- 2H-MoSe2 (P63/mmc), Bi on Se's site: DD-RSH-CAM distance between Bi and its nearest neighbor Mo in the 0 charge state 2.82 angstrom, Bi displacement from the ideal lattice site, charge state 0 0.40 angstrom